Task: estimate the r2SCAN+rVV10 result for Cs2Li2SiTe4 [P-1, no. 2].
Answer: average Cs Bader charge 0.78 e, average Li Bader charge 0.87 e, average Si Bader charge 0.93 e and average Te Bader charge -1.06 e